When Mn3CuAu2Sn2 [No. 38] (+2% [100] uniaxial strain) is calculated with DFT (PBEsol), the density of states within about 0.2 eV of the Fermi level is 0.793 states/eV per atom, the spin polarisation near the Fermi level is -43.03 % and the largest spin moment on one atom is 3.317 μB.

When MoSi2C3 [No. 44] is calculated with DFT-LDA, the density of states within about 0.2 eV of the Fermi level is 0.474 states/eV per atom.

We ran vdW-DF on SiSCl2 [No. 12] (lattice fixed to that of SiSBr2) (remark: doubtful) and found that its density of states within about 0.2 eV of the Fermi level is 0.412 states/eV per atom.

When Bi-II is calculated with DFT (PBE), the density of states within about 0.2 eV of the Fermi level is 0.544 states/eV per atom and the mean Fermi velocity is 11.64 10⁵ m/s.

We ran r2SCAN meta-GGA on TiF [No. 194] (under an applied pressure of 10 GPa) and found that its density of states within about 0.2 eV of the Fermi level is 0.703 states/eV per atom.

We ran DFT (PBEsol) on MgCuSe2 [Pmn21] and found that its density of states within about 0.2 eV of the Fermi level is 0.634 states/eV per atom.

We ran DFT (PBE) on B20 NiSi [No. 198] (-1.5% [111] uniaxial strain) (remark: doubtful: the average over energy may be far from the value at the Fermi level itself, and can even change the other way) and found that its density of states within about 0.2 eV of the Fermi level is 0.339 states/eV per atom.

When CoCd [P-6m2] (on the lattice of CoZn) is calculated with DFT (PBEsol), the density of states within about 0.2 eV of the Fermi level is 1.164 states/eV per atom, the mean Fermi velocity is 2.493 10⁵ m/s, the spin polarisation near the Fermi level is -53.02 % and the largest spin moment on one atom is 1.064 μB.